Calculated properties

compound & space group & functional & remark & ΔEf [eV per atom] \\
\hline
CdCa3O & Pm-3m, no. 221 & HSE06 & - & -1.28 \\
Sn2CuAg2Pt & Immm, no. 71 & r²SCAN & doubtful: it includes the strain energy of another functional's geometry & -0.05 \\
CuFr2Cl5 & P4/mmm, no. 123 & MS2 & doubtful: it includes the strain energy of another functional's geometry & -1.27 \\
KHBr2 & I4/mcm, no. 140 & HSE06 & - & -1.13 \\
Sc5RuPd4 & P4/mmm & HSE06 & - & -1.03 \\
Fe2ThSi2 & I4/mmm, no. 139 & r²SCAN & - & -0.52 \\
Al4CuPtCa2 & Amm2, no. 38 & SevenNet-l3i5 (machine-learned potential) & - & -0.61 \\
InZnY & C2/m, no. 12 & r²SCAN & - & -0.54 \\
Zn5Be2S5Se2 & R3m, no. 160 & r²SCAN & - & -0.94 \\
AlCoRuNb & F-43m, no. 216 & RPA@PBEsol & doubtful: it includes the strain energy of another functional's geometry & -0.46 \\
Fe2V & I4/mmm, no. 139 & SevenNet-0 (machine-learned potential) & - & -0.19 \\
Ba2OSe & P4/nmm, no. 129 & r²SCAN & - & -2.57 \\